Simulation summary

Q: What does r2SCAN+rVV10 with HSE06 band edges give for tetragonal AgGaS2 (101) covered by cubic CrN (100)?
A: The valence band discontinuity ΔE_v (positive if higher in the film) is 0.369 eV and the conduction band discontinuity ΔE_c (positive if higher in the film) is -0.283 eV.